{"formula": "rutile SnO2", "sg": "P42/mnm", "case": "interstitial Ag, in the lowest form on its migration path", "xc": "HSE", "remark": "not checked against measurements", "relaxation volume for q = +1, EF at the VBM [Å³]": 13.4, "relaxation volume of the defect with charge +1, electron chemical potential at the CBM [Å³]": 22.2}
{"formula": "rutile GeO₂", "case": "O vacancy paired with a Sb substitutional on Ge, charge-state-specific ground-state geometry", "xc": "HSE", "remark": "not checked against measurements", "relaxation volume for q = +1, EF at the VBM [Å³]": 7.4, "relaxation volume of the defect with charge +1, electron chemical potential at the CBM [Å³]": 15.8, "rate of change of the formation energy with equibiaxial tensile strain in (001), charge +1, Fermi level at the top of the valence band [meV/%]": -177, "∂E_form/∂ε for [100] uniaxial loading with free lateral relaxation, tensile strain positive, charge +1, Fermi energy at the VBM [meV/%]": -49}
{"formula": "monoclinic HfO₂", "case": "Sn substitutional on Hf paired with a C substitutional on O, charge-state-specific ground-state geometry", "xc": "HSE", "remark": "not checked against measurements", "relaxation volume for q = +2, EF at the VBM [Å³]": 7.4, "relaxation volume of the defect with charge +2, electron chemical potential at the CBM [Å³]": 7.5, "rate of change of the formation energy with equibiaxial tensile strain in (001), charge +2, Fermi level at the top of the valence band [meV/%]": -66, "∂E_form/∂ε for [100] uniaxial loading with free lateral relaxation, tensile strain positive, charge +2, Fermi energy at the VBM [meV/%]": 108}
{"formula": "CuAl₂", "sg": "I4/mcm", "case": "Al vacancy paired with the F interstitial", "xc": "r²SCAN", "relaxation volume in a 192-site supercell [Å³]": 7.3, "minimum interatomic distance between the defect atom and Al [angstrom]": 1.83, "offset of the F atom from the centre of the vacant lattice site [angstrom]": 2.04}
{"formula": "MgO", "sg": "Fm-3m", "case": "Ga on Mg's site next to interstitial H, in its lowest form at each charge", "xc": "HSE", "remark": "not checked against measurements", "Ω_rel at q = 0 [Å³]": 11.8, "biaxial strain coefficient of the formation energy, (001) plane, tensile strain positive, charge state q = 0 [meV/%]": -167, "strain derivative of the defect formation energy for uniaxial stress along [110] (tensile strain positive), charge state 0, minimum over defect orientations [meV/%]": -103, "rate of change of the formation energy with uniaxial-stress tensile strain along [110], q = 0, highest value over orientations [meV/%]": -57}
{"formula": "c-BAs", "case": "B vacancy paired with a C substitutional on As, charge-state-specific ground-state geometry", "xc": "DD-r2SCAN", "remark": "the spin is unsure; not checked against measurements", "relaxation volume for q = -1, EF at the VBM [Å³]": -12.1, "relaxation volume of the defect with charge -1, electron chemical potential at the CBM [Å³]": -11.0, "rate of change of the formation energy with equibiaxial tensile strain in (001), charge -1, Fermi level at the top of the valence band [meV/%]": 168, "strain sensitivity of the defect formation energy under [110] uniaxial tensile stress, signed minimum over orientations (q = -1, Fermi level at VBM) [meV/%]": 28, "maximum strain derivative of the defect formation energy over orientations, uniaxial tension along [110], charge state -1, Fermi level at the VBM [meV/%]": 137}
{"formula": "ZnO", "case": "Zn interstitial paired with a N substitutional on O, charge-state-specific ground-state geometry", "xc": "HSE", "remark": "not checked against measurements", "relaxation volume for q = +2, EF at the VBM [Å³]": 17.1, "relaxation volume of the defect with charge +2, electron chemical potential at the CBM [Å³]": 22.2, "rate of change of the formation energy with equibiaxial tensile strain in (001), charge +2, Fermi level at the top of the valence band [meV/%]": -210, "strain sensitivity of the defect formation energy under [100] uniaxial tensile stress, signed minimum over orientations (q = +2, Fermi level at VBM) [meV/%]": -75, "maximum strain derivative of the defect formation energy over orientations, uniaxial tension along [100], charge state +2, Fermi level at the VBM [meV/%]": -49}
{"formula": "InP", "case": "Si substitutional on In paired with P on the In site, charge-state-specific ground-state geometry", "xc": "DD-r2SCAN", "remark": "the pair may not be bound", "relaxation volume for q = +3, EF at the VBM [Å³]": -24.6, "relaxation volume of the defect with charge +3, electron chemical potential at the CBM [Å³]": 17.5, "lower bound over defect orientations of the formation energy change per unit tensile biaxial strain in the (001) plane, charge +3, Fermi level at VBM [meV/%]": 90, "largest (most positive) strain derivative of the formation energy among defect orientations, (001) biaxial tension, charge state +3, Fermi level at the valence band maximum [meV/%]": 118, "strain sensitivity of the defect formation energy under [110] uniaxial tensile stress, signed minimum over orientations (q = +3, Fermi level at VBM) [meV/%]": 45, "maximum strain derivative of the defect formation energy over orientations, uniaxial tension along [110], charge state +3, Fermi level at the VBM [meV/%]": 63}
{"formula": "beta-Si₃N₄", "case": "Mg substitutional on Si paired with a B substitutional on Si, charge-state-specific ground-state geometry", "xc": "HSE", "remark": "the pair may not be bound; not checked against measurements", "relaxation volume for q = -3, EF at the VBM [Å³]": 3.9, "relaxation volume of the defect with charge -3, electron chemical potential at the CBM [Å³]": -2.7, "rate of change of the formation energy with equibiaxial tensile strain in (001), charge -3, Fermi level at the top of the valence band [meV/%]": -59, "strain sensitivity of the defect formation energy under [100] uniaxial tensile stress, signed minimum over orientations (q = -3, Fermi level at VBM) [meV/%]": -67, "maximum strain derivative of the defect formation energy over orientations, uniaxial tension along [100], charge state -3, Fermi level at the VBM [meV/%]": 20}
{"formula": "GaAs", "case": "Ir interstitial, charge-state-specific ground-state geometry", "xc": "HSE", "relaxation volume for q = -1, EF at the VBM [Å³]": 17.0, "relaxation volume of the defect with charge -1, electron chemical potential at the CBM [Å³]": -1.7, "lower bound over defect orientations of the formation energy change per unit tensile biaxial strain in the (001) plane, charge -1, Fermi level at VBM [meV/%]": -102, "largest (most positive) strain derivative of the formation energy among defect orientations, (001) biaxial tension, charge state -1, Fermi level at the valence band maximum [meV/%]": -62, "strain sensitivity of the defect formation energy under [110] uniaxial tensile stress, signed minimum over orientations (q = -1, Fermi level at VBM) [meV/%]": -59, "maximum strain derivative of the defect formation energy over orientations, uniaxial tension along [110], charge state -1, Fermi level at the VBM [meV/%]": -30}
{"formula": "rhombohedral perovskite LaAlO₃", "case": "Si interstitial, in the lowest-energy configuration along its migration path", "xc": "GGA-PBEsol", "remark": "rough, as the host's stress is far from linear; depends on the cell's size; a rival form or path lies close; not checked against measurements", "Ω_rel at q = 0 [Å³]": 21.6}
{"formula": "4H-SiC", "sg": "P6₃mc", "case": "Mg substitutional on Si paired with a Mg substitutional on Si, charge-state-specific ground-state geometry", "xc": "DD-r2SCAN", "remark": "the spin is unsure; not checked against measurements", "relaxation volume for q = +1, EF at the VBM [Å³]": 15.0, "relaxation volume of the defect with charge +1, electron chemical potential at the CBM [Å³]": 15.5, "rate of change of the formation energy with equibiaxial tensile strain in (001), charge +1, Fermi level at the top of the valence band [meV/%]": -426, "strain sensitivity of the defect formation energy under [100] uniaxial tensile stress, signed minimum over orientations (q = +1, Fermi level at VBM) [meV/%]": -173, "maximum strain derivative of the defect formation energy over orientations, uniaxial tension along [100], charge state +1, Fermi level at the VBM [meV/%]": -164}
{"formula": "low quartz (SiO₂)", "case": "Mg substitutional on Si paired with a Mg substitutional on Si, charge-state-specific ground-state geometry", "xc": "r²SCAN", "remark": "depends on the cell's size; not checked against measurements", "Ω_rel at q = 0 [Å³]": 18.2, "biaxial strain coefficient of the formation energy, (001) plane, tensile strain positive, charge state q = 0 [meV/%]": -60, "strain derivative of the defect formation energy for uniaxial stress along [100] (tensile strain positive), charge state 0, minimum over defect orientations [meV/%]": -62, "rate of change of the formation energy with uniaxial-stress tensile strain along [100], q = 0, highest value over orientations [meV/%]": 47}
{"formula": "Ge", "case": "substitutional P dopant paired with a substitutional Ga dopant, charge-state-specific ground-state geometry", "xc": "r²SCAN", "Ω_rel at q = 0 [Å³]": -4.4, "biaxial strain coefficient of the formation energy, (001) plane, tensile strain positive, charge state q = 0 [meV/%]": 25, "strain derivative of the defect formation energy under uniaxial tension along [110], charge state 0 [meV/%]": 12}
{"formula": "Si2N2O", "sg": "Cmc21", "case": "C on N's site next to a vacancy of O, in its lowest form at each charge", "xc": "HSE", "remark": "not checked against measurements", "relaxation volume for q = +1, EF at the VBM [Å³]": 9.7, "relaxation volume of the defect with charge +1, electron chemical potential at the CBM [Å³]": 19.0, "rate of change of the formation energy with equibiaxial tensile strain in (001), charge +1, Fermi level at the top of the valence band [meV/%]": -102, "∂E_form/∂ε for [100] uniaxial loading with free lateral relaxation, tensile strain positive, charge +1, Fermi energy at the VBM [meV/%]": 52}
{"formula": "ZnTe", "case": "zinc divacancy, charge-state-specific ground-state geometry", "xc": "r²SCAN", "remark": "the pair may not be bound; not checked against measurements", "relaxation volume for q = -4, EF at the VBM [Å³]": -26.4, "relaxation volume of the defect with charge -4, electron chemical potential at the CBM [Å³]": -91.1, "lower bound over defect orientations of the formation energy change per unit tensile biaxial strain in the (001) plane, charge -4, Fermi level at VBM [meV/%]": 70, "largest (most positive) strain derivative of the formation energy among defect orientations, (001) biaxial tension, charge state -4, Fermi level at the valence band maximum [meV/%]": 85, "strain sensitivity of the defect formation energy under [110] uniaxial tensile stress, signed minimum over orientations (q = -4, Fermi level at VBM) [meV/%]": 35, "maximum strain derivative of the defect formation energy over orientations, uniaxial tension along [110], charge state -4, Fermi level at the VBM [meV/%]": 48}